Within r²SCAN, a Ti_{Sc} center in Sc4AlN5 (#87) (on 1 of 12 sublattice sites) is found to have a substitutional energy of 0.43 eV.